First-principles data

Q: What does BEEF-vdW give for Al₄NP₂Bi (P-4m2)?
A: The volume is 20.0 Å³/atom.

Task: estimate the PBEsol result for Au3Zn2 (I4/mmm).
Answer: lowest optical phonon frequency at Γ (imaginary shown as negative) 53.89 cm^-1

Q: What does MACE-MPA-0 (machine-learned potential) give for MgTiZn (P4/nmm) (remark: doubtful: it relaxed to a cell whose proportions differ from the given one's by over 8%)?
A: The lowest optical phonon frequency at Γ (imaginary shown as negative) is 94.34 cm^-1.

Q: What does WC give for YAuNiGe2 (I-4m2)?
A: The density of electronic states g(E) within roughly 0.2 eV on either side of the Fermi level is 0.420 states/eV per atom.